Computed values

compound & space group & system & method & remark & result \\
\hline
clean 4H-SiC (11-20) & - & S atom (in C2H5S; bonded to C, and to Si of the surface) of reacted EtSH (split into C2H5S (on Si) and H (on C)), coverage 0.93 per nm² & PBEsol ΔSCF on r²SCAN+rVV10 geometries & not checked against measurements; other products may be lower & core-level S 2p3/2 binding-energy shift (relative to S bonded to H and C in gaseous EtSH) -2.12 eV \\
amorphous Ga-Zn oxide (Ga:Zn = 1:1) & - & O atom (bonded to 3 Ga; 3.88 Å from the defect) at an O vacancy holding one H (charge +1; as H on metal; the missing O was bonded to 1 Ga and 2 Zn; nearest metals Zn at 2.0 Å, Ga at 2.1 Å, Zn at 2.3 Å, Ga at 2.9 Å and Ga at 3.2 Å) & LAK on r²SCAN geometries & such values missed their lab check; a learned potential made the glass & quadrupole coupling C_Q of ¹⁷O 5.03 MHz \\
amorphous In-Ga oxide (In:Ga = 3:1) & - & In atom (bonded to 5 O and 1 H; to 6 O without the defect; 2.30 Å from the defect) at an O vacancy holding one H (charge -1; as H on metal; the missing O was bonded to 2 In and 2 Ga; nearest metals Ga at 1.8 Å, In at 2.3 Å, In at 2.6 Å, Ga at 3.4 Å and Ga at 3.5 Å) & r²SCAN & such values missed their lab check, which had only other elements; a learned potential made the glass; the structure isn't a minimum in HSE06; it may ionize in a larger cell; metals trap two of the electrons, and in HSE06 such forms are almost never as stable as charge +1; includes a lasting rearrangement of the glass & quadrupole coupling C_Q of ¹¹⁵In -217 MHz; field-gradient asymmetry η 0.87 \\
β-Ga2O3 & No. 12 & substitutional germanium impurity at the gallium site paired with the hydrogen interstitial (Ge_Ga–H_i), charge 0, on the Ga site with 4 O at 1.84 to 1.87 Å & r²SCAN & such values missed their lab check, which had only other elements & initial-state Ga 2p binding-energy shift from the perfect crystal (one atom 2.2 Å from the defect's centre) -0.06 eV; initial-state Ga 2p binding-energy shift from the perfect crystal (mean over 2 atoms 2.9 Å from the defect's centre) 0.08 eV; initial-state Ga 2p binding-energy shift from the perfect crystal (one atom 3.2 Å from the defect's centre) 0.10 eV; initial-state Ga 2p binding-energy shift from the perfect crystal (mean over 2 atoms 3.6 Å from the defect's centre) 0.01 eV; initial-state Ga 2p binding-energy shift from the perfect crystal (one atom 3.7 Å from the defect's centre) -0.11 eV; initial-state Ga 2p binding-energy shift from the perfect crystal (one atom 3.8 Å from the defect's centre) 0.15 eV \\
gas-phase formation of Nb(OOH)Br4 and HBr from NbBr5 and H2O2 by protonolysis & - & - & ωB97X-D3(BJ) & - & reaction entropy at 298 K and 1 bar -16.1 J/(mol K); zero-point contribution to the reaction enthalpy -7.4 kJ/mol \\
amorphous In-Ga-Zn oxide (In:Ga:Zn = 4:1:1) & - & In atom (bonded to 5 O; 3.33 Å from the defect) at an O vacancy (charge 0; the missing O was bonded to 2 In and 1 Ga; nearest metals Ga at 1.6 Å, In at 1.8 Å, In at 2.5 Å, In at 3.3 Å and In at 3.5 Å) & r²SCAN & not checked against measurements; a learned potential made the glass; with the core hole its sign may differ & initial-state In 1s binding-energy shift (relative to its element's mean in the defect-free film) -0.18 eV; initial-state In 1s binding-energy shift (relative to the same atom without the defect) -0.07 eV \\
zircon-type HfSiO4 & - & substitutional vanadium impurity at the hafnium site, charge +1, atom: Si with 4 O at 1.62 to 1.66 Å, 3.5 Å from the defect & r²SCAN ΔSCF & such values missed their lab check; the frozen core may make Si's shifts 10 to 20% too large & core-level Si 2p binding-energy shift (relative to the perfect crystal) 0.39 eV; initial-state part of the Si 2p shift (relative to the perfect crystal) 0.51 eV; final-state (screening) part of the Si 2p shift (relative to the perfect crystal) -0.12 eV \\
HfAu3 & No. 59 & (101) top surface, current in that plane and perpendicular to [010], single crystal with fully diffuse surfaces, with the a axis shorter than b & r²SCAN + a Boltzmann size-effect model & not checked against measurements; its bulk resistivity comes from a calculation that missed its lab check & square-wire resistivity at 295 K (5 nm wide) 75.0 μΩ cm; square-wire resistivity at 295 K (10 nm wide) 50.6 μΩ cm; square-wire resistivity at 295 K (20 nm wide) 38.7 μΩ cm \\